{"compound": "aqueous-phase H2SO5 oxidation of the Ge-H bond in GeH3-H", "system": "3 further explicit waters, etchant at 1 mol/L, its parts already together, one-step oxidation", "method": "ωB97M-V/C-PCM//B3LYP-D4", "remark": "this method missed its lab check; probably too high, as this functional overestimates saddles with a long O-O bond", "Gibbs energy of the transition state relative to the separated reactants (Ge-O forms, H-O forms, Ge-H breaks, O-O breaks and H transfer, 25 °C) [kJ/mol]": 154.8}
{"compound": "oxidation of the Ge-Ge bond of cluster-model SiGe, Ge(GeH3)(SiH3)(OH)-GeH3, by peracetic acid (PAA) in water", "system": "3 further explicit waters, etchant at 1 mol/L, one-step oxidation", "method": "LC-ωPBE-D3(BJ)/SMD//B3LYP-D4", "remark": "this method missed its lab check", "Gibbs energy of the transition state relative to the separated reactants (2 Ge-O bonds form, Ge-Ge breaks, O-O breaks and H transfer, 25 °C) [kJ/mol]": 140.3}
{"compound": "GeH2(GeH3)-H + H2O2 + HF in water, oxidation at the Ge-H bond (cluster model of germanium)", "system": "3 further explicit waters, etchant at 1 mol/L, its parts already together, one-step oxidation", "method": "ωB97M-V/C-PCM//B3LYP-D4", "remark": "this method missed its lab check; probably too high, as this functional overestimates saddles with a long O-O bond", "Gibbs energy of the transition state relative to the separated reactants (Ge-O forms, H-O forms, Ge-H breaks, O-O breaks and H transfer, 25 °C) [kJ/mol]": 167.0}